DFT results

CsY(CO3)2 (C2/c) by r2SCAN shifted to the HSE06 gap -> index of refraction at 589 nm for light polarized 19° from the c-axis 1.63, real part of the refractive index for E ∥ b at 589 nm 1.69, refractive index n at 40° from [100] (λ = 589 nm) 1.73
C7H8N4S (P21) by r2SCAN+rVV10 shifted to the HSE06 gap -> refractive index n at 10° from [100] (λ = 589 nm) 1.74, real part of the refractive index for E ∥ b at 589 nm 1.93, index of refraction at 589 nm for light polarized 11° from the c-axis 2.14
NaTlIn2I4 (P2/m) by r2SCAN+rVV10 shifted to the HSE06 gap -> real part of the refractive index for E ∥ b at 589 nm 2.69, index of refraction at 589 nm for light polarized 35° from the c-axis 2.72, refractive index n at 54° from [100] (λ = 589 nm) 2.73
KTlTeSe4 (Cm) by r2SCAN+rVV10 shifted to the HSE06 gap -> refractive index at 589 nm normal to the bc plane 3.16, real part of the refractive index for E ∥ b at 589 nm 3.83, refractive index n in the crystallographic c direction at λ = 589 nm 4.49
SrTe3O8 (P42/m) by r2SCAN shifted to the HSE06 gap -> index of refraction at 589 nm for light polarized perpendicular to the c-axis 2.13, refractive index n in the crystallographic c direction at λ = 589 nm 2.36
MgNiGeO4 (Imma) by r2SCAN+U shifted to the HSE06 gap -> refractive index n_a at 589 nm 1.86, real part of the refractive index for E ∥ b at 589 nm 1.89, refractive index n in the crystallographic c direction at λ = 589 nm 1.88
Au2F5 (P-1) by r2SCAN shifted to the HSE06 gap -> refractive index n at 34° from [100] (λ = 589 nm) 2.14, index of refraction at 589 nm for light polarized 35° from the c-axis 2.65, refractive index n at 57° from [100] (λ = 589 nm) 3.06
In2GeF6 (P-3m1) by r2SCAN shifted to the HSE06 gap -> index of refraction at 589 nm for light polarized perpendicular to the c-axis 1.87, refractive index n in the crystallographic c direction at λ = 589 nm 1.84